DFT results

With PBEsol, we obtain for Ni2PAs in C2/m a formation energy of -0.42 eV per atom.